Calculated properties

bare W(110), full inhibitor layer of ethanethiol (bound by EtSH → C2H5S* + ½ H2), 1.48 nm² cell, 6.1 molecules per nm² by RPBE//r²SCAN+rVV10 (remark: r2SCAN+rVV10 missed its lab check on layers' densities and losses; the full layer's count is a toss-up) → mean reaction energy, ΔE_rxn, per molecule -1.25 eV, reaction energy for refilling the vacancy left by the most weakly bound molecule -0.84 eV
4H-SiC, Ir_Si center, polytype 4H, site Si_h, q = +1, N_def = 1E20 cm^-3, carrier scattering excluded, direction-averaged by r²SCAN + T-matrix and Boltzmann transport (remark: this method missed its lab check on dopants that give free carriers) → phonon thermal conductivity at 300 K with the defect's mass mismatch but unchanged force constants 138 W/(m·K)
silicon (100) surface (2×1) whose dimers each carry one hydrogen atom and one OH group, with all the groups on the same side of the row, Hf atom (bonded to 4 O, and to O of the surface) of intact adsorbed Hf(OMe)4, surface coverage 0.85 nm⁻² by r²SCAN ΔSCF on r²SCAN+rVV10 geometries (remark: its lab check passed, but had no case like this; its calibration, in a metal, may not carry over; less sure for a transition metal in a compound) → Hf 4f7/2 core-level binding energy (CLBE, from the surface's pre-adsorption vacuum level, aligned to one measured peak) 20.98 eV
amorphous oxide with a metal composition of In:Ga:Zn = 1:1:2, O atom (bonded to 2 In, 1 Ga and 1 Zn at 1.91 to 2.32 Å), quenched structure 1, no defects by r2SCAN (remark: such values missed their lab check; a learned potential made the glass) → ¹⁷O NMR quadrupolar coupling parameter C_Q -1.92 MHz, electric field gradient asymmetry parameter 0.66
the aqueous conversion of [AlF5(H2O)]²⁻ (octahedral, singlet) to [AlF5]²⁻ (trigonal bipyramidal, singlet), balanced by liquid water by ωB97M-V/SMD//B3LYP-D4 with no outer waters (remark: not checked against measurements) → standard Gibbs energy change at 25 °C -16.8 kJ mol⁻¹
gas-phase ligand-exchange reaction B(CH₃)₃ + Zn(C₂H₅)₂ → B(CH₂CH₃)(CH₃)₂ + Zn(C₂H₅)(CH₃) by PW6B95-D3(BJ)//ωB97X-D3(BJ) (remark: not checked against measurements) → reaction enthalpy ΔHr (298 K) -12.2 kJ mol⁻¹
gaseous TeS2, name: tellurium disulfide by CCSD(T)//ωB97X-D3(BJ) (remark: not checked against measurements) → vertical detachment energy of the anion 2.67 eV
gaseous Hf(EtCp), name: (ethylcyclopentadienyl)hafnium by ωB97M-V//ωB97X-D3(BJ) (remark: spin-contaminated) → Hf 5d contribution to the hole orbital after ionisation without geometry relaxation 70 %, Hf 6s contribution to the hole orbital after ionisation without geometry relaxation 14 %, C 2p contribution to the hole orbital after ionisation without geometry relaxation 8 %, weight of the vertical-ionisation hole orbital outside the span of the occupied free-atom shells 7 %, RMS radius of the orbital vacated by vertical ionization 1.7 Å
CH₂CNCH₂* → CH₂CN* + CH₂* step on the Si-terminated IrSi(011) surface, indexed with b < a < c by r²SCAN+rVV10//rev-vdW-DF2 (remark: not checked against measurements) → ΔE of reaction with adsorbates at infinite separation -0.55 eV
the gas-phase reaction In(SiH3)Cl2 → InCl2 + SiH3 by a collision-limit estimate on r²SCAN-D4//PBE0-D3(BJ) (remark: not checked against measurements) → log10 of an upper bound on the high-pressure rate constant in s⁻¹ at 200 °C -7.8, log10 of an upper bound on the high-pressure rate constant in s⁻¹ at 300 °C -3.2, log10 of an upper bound on the high-pressure rate constant in s⁻¹ at 400 °C 0.0
SiMe(NMe2)3 adsorbed on hydroxylated α-Al2O3(0001), with 15.3 bridging OH per nm², intact molecule, surface coverage 0.73 nm^-2 by r²SCAN+rVV10 → d_min(H···N) for O-H···N hydrogen bonds donated by the surface 2.15 Å, largest Si-N bond length change upon adsorption 0.029 Å, largest C-N bond length change upon adsorption 0.017 Å
cubic In₂O₃, Mg_In center, charge +1, spin 1, on the In site with 6 O at a mean 2.19 Å, about C1 symmetry, nucleus: O with 1 Mg at 2.08 Å and 3 In at 2.19 to 2.32 Å, 3.39 Å from the atom with the most spin by DD-PBE0 on HSE06 geometries (remark: a lower, rearranged state exists) → isotropic hyperfine parameter a for ¹⁷O -17.4 MHz, ¹⁷O axial hyperfine parameter b with A∥ = a + 2b -19.1 MHz, CQ(¹⁷O) -3.26 MHz, net spin within the atom's Voronoi cell 0.232 electrons
hydroxylated (1̄11) surface of monoclinic HfO₂ with 2.3 terminal and 2.3 bridging OH groups per nm², surface Hf atom (bonded to 6 O, and to O of the adsorbate; 1.8 Å below the adsorbate-free surface's top heavy atom; one of 2 alike) beside the adsorbed product of the step OH* + MeSO3H → O3SMe* + H2O, surface coverage 0.76 nm⁻² by HSE06 ΔSCF on r²SCAN+rVV10 geometries (remark: its lab check passed, but had no case like this; the product may have lower forms; less sure for a transition metal in a compound) → Hf 4f7/2 chemical shift referenced to the substrate's own Hf 4f7/2 line 0.15 eV
isolated GaN(0001) slab of 4 cation planes built from the P6_3mc wurtzite phase, 3 H⁺ on the negative surface balanced by as many OH⁻ on the positive surface, adsorbed in a 35 Å² (2×2) cell by r²SCAN+rVV10 (remark: not checked against measurements; sensitive to the arrangement of H; the k-mesh can miss a band edge) → electron affinity from the bulk CBM at the positive polar surface 2.74 eV, electron affinity E_vac − EC (bulk EC, surface with negative bound polarization charge) 2.04 eV
the gas-phase ion-pair formation e⁻ + Pt(CO)2(OH2) → Pt(CO)2⁻ + H2O⁺ + e⁻ by r²SCAN-D4//ωB97X-D3(BJ) (remark: not checked against measurements) → minimum energy thermochemically required for the reaction at 0 K 11.41 eV
amorphous SiO₂ with 4.1 OH/nm², reaction O-H* + SiH2I2 → O-SiH2I* + HI (first ligand exchange), 1.45 nm² simulation cell by ωB97M-V//r²SCAN+rVV10 (remark: r2SCAN+rVV10 missed its lab check on barriers; one patch of a glass that a learned potential made) → ΔE‡ (from the adsorbed state) 0.98 eV, transition-state energy relative to the separated reactants 0.23 eV, activation energy of the reverse reaction starting from the adsorbed products 0.89 eV, energetic span δE, max(Ej − Ei) with state j after state i, desorption included 0.98 eV
gaseous IrMeCl2, name: dichloro(methyl)iridium by ωB97M-V//ωB97X-D3(BJ) → Ir 5d component of the MO hosting the attached electron after geometry relaxation of the anion 77 %, Cl 3p component of the MO hosting the attached electron after geometry relaxation of the anion 15 %, Ir 6s component of the MO hosting the attached electron after geometry relaxation of the anion 4 %, rms radius of the added electron's orbital at the anion equilibrium geometry 1.6 Å
SiSiSi/Mo(321) by rev-vdW-DF2 (remark: an adsorbate's atoms are at most weakly bonded to each other) → shortest Si–Mo bond length between adsorbate and surface 2.52 Å, d_max(Si-Si) within the adsorbate 2.88 Å
wurtzite Al0.75Sc0.25N with La on 16.7% of the cation sites, (0001) film at -3% biaxial strain, one quasi-random Al28Sc12La8N48 cell by r2SCAN (remark: the same calculation in r2SCAN+rVV10 missed its lab check) → ε∞ (E ⊥ c) 5.69, ε∞,∥ 5.82
CCN adsorbed on Si-terminated TiSi₂(111) (Strukturbericht C54) by rev-vdW-DF2 (remark: the surface itself rearranges) → shortest C–Si bond length between adsorbate and surface 1.90 Å, shortest C–Ti bond length between adsorbate and surface 2.24 Å, shortest N–Si bond length between adsorbate and surface 1.74 Å, shortest N–Ti bond length between adsorbate and surface 2.00 Å, d_C–C of the adsorbed species 1.48 Å, d_C–N of the adsorbed species 1.39 Å
free pair of neutral argon and arsenic atoms, lowest state found, a positive value means As is the positive end of the dipole by scalar-relativistic r²SCAN → dipole moment function μ(R) at R = 3 Å -0.52 D, dipole moment function μ(R) at R = 3.25 Å -0.30 D, dipole moment function μ(R) at R = 3.5 Å -0.16 D
NH₂/NH-terminated amorphous Si₃N₄ (4.3 NH₂/nm², 4.3 NH/nm²), HfCl4 adsorbed on a full inhibitor layer of pivalic acid (bound by tBuCOOH + NH2* → C5H9O2* + NH3; 3.4 per nm²), 1.16 nm² periodic slab model by transition-state theory on ωB97M-V//r²SCAN+rVV10 (remark: not checked against measurements; one patch of a glass that a learned potential made; the slab has a lower form; with estimated vibrations) → decadic logarithm of the molecular desorption rate constant in s⁻¹ at 150 °C 12.6
4H-SiC:P (P63mc, 1.56% of C sites, [P] = 7.6×10²⁰ cm⁻³), neutral impurity under periodic boundary conditions, hexagonal-layer site surrounded by 4 Si, site-symmetry group 3m, cell held at the undoped r2SCAN lattice, without spin-orbit coupling by LAK on r²SCAN geometries (remark: the same calculation in HSE06 missed its lab check; another form is close in energy, and other methods may prefer it) → m*e,opt of the undoped host in the RBA at matched carrier density 0.433 m0, unscreened ħω_p (undoped host, rigid bands, same electron concentration) 1.55 eV
single Mo atom on freestanding pristine monolayer 1H-WS₂ by rev-vdW-DF2 on r²SCAN+rVV10 geometries (remark: the same calculation in r2SCAN+rVV10 missed its lab check) → energy at the top of the pass-through barrier, relative to the atom far from the sheet 1.43 eV